Calculated properties

* ordered Ba0.6Sr0.2Ca0.2O (Cm, monoclinic): vdW-DF3-opt2 (remark: doubtful: the cell and its end members may not have kept one structure) ΔE_mix vs. I4/m Sr4CaO5 and I4/m Ba4CaO5 16.57 meV/atom